Calculated properties

Cd4 S1 Te4 Zn1 (R3m) | OFR2 | theoretical smallest direct gap: 0.499 eV